Computed values

| crystal | space group | method | calculated band gap [eV] |
|---|---|---|---|
| YCo4Sn | Cmmm | HSE06 | 0.00 |